crystal	system	method	zero-point vibrational energy (ZPVE) [eV]
gaseous SbHBr2	name: dibromohydridoantimony	ωB97X-D3(BJ)	0.242